Calculated properties

Task: estimate the DFT-r2SCAN result for PuAgSn [P6₃/mmc, hexagonal].
Answer: unscreened plasma energy of free electrons 3.63 eV, least unscreened plasma energy over polarisations 2.28 eV, lowest plasmon 13.60 eV, sunlight absorbed by an opaque piece 45 %, daylight through a 10 nm film 25 % and width of hyperbolic range 0.00 eV

Q: What does DFT-r2SCAN give for Ti₆FeSi₂ [P6̄2m, hexagonal]?
A: The magnetic moment is 0.00 μB per atom.

Q: What does r2SCAN + SOC give for khibinskite (K₂ZrSi₂O₇)?
A: The valence spin splitting is 0.00 meV, the valence spin splitting coefficient α is 0.00 eV Å, the conduction spin splitting is 0.00 meV and the conduction spin splitting coefficient α is 0.00 eV Å.

Task: estimate the DFT-r2SCAN result for CaNiRhAs2 [P4/nmm].
Answer: quadrupole coupling size (Ni) 2.52 MHz, highest NQR line (Ni) 1.26 MHz, field gradient Vzz (Rh) -1.97 ×10²¹ V/m² and field gradient's asymmetry (Rh) 0.00

Q: What does DFT-r2SCAN give for Mg₃PdAl₃Si₂ [P6̄2m, hexagonal]?
A: The interband ε2 (3 eV) is 29 and the interband ε2 (5 eV) is 6.9.

Task: estimate the DFT-r2SCAN result for Y₅CSe₄ [I4/mmm, tetragonal].
Answer: resistivity times mean free path along worst axis 79.4 ×10⁻¹⁶ Ω m²

Task: estimate the DFT-r2SCAN result for RhPd3B2 [C2/m].
Answer: resistivity times mean free path along worst axis 19.4 ×10⁻¹⁶ Ω m²

Q: What does DFT-HSE06 give for C₁₃H₂₁NO₂ [P1̄, triclinic]?
A: The theoretical band gap is 5.51 eV.

Q: What does DFT-r2SCAN give for CsPdH₂ [Cmcm, orthorhombic]?
A: The interband ε2 (0.5 eV) is 0.01, the interband ε2 (0.75 eV) is 0.01, the interband ε2 (1 eV) is 0.01, the interband ε2 (1.25 eV) is 0.07, the interband ε2 (1.5 eV) is 0.03 and the interband ε2 (2 eV) is 0.98.

Q: What does DFT-r2SCAN give for La₅RuPt₂ [C2/m, monoclinic]?
A: The width of hyperbolic range is 0.00 eV and the mean interband ε2 from 800 to 2500 nm is 37.

Q: What does r2SCAN shifted to the HSE06 gap give for Cu₆PaO₈Cl [Fm3̄m, cubic]?
A: The refractive index at long wavelengths is 2.23, the electronic permittivity is 4.99, the refractive index at 589 nm is 2.37, the Abbe number is 10, the onset of direct absorption at 1 per μm is 3.31 eV and the theoretical onset above band gap is 0.21 eV.

Q: What does DFT-r2SCAN give for Ir₃InB₂ [Pmma, orthorhombic]?
A: The unscreened plasma energy of free electrons is 4.27 eV, the least unscreened plasma energy over polarisations is 2.69 eV, the lowest plasmon is 22.97 eV, the sunlight absorbed by an opaque piece is 49 %, the daylight through a 10 nm film is 34 % and the width of hyperbolic range is 0.00 eV.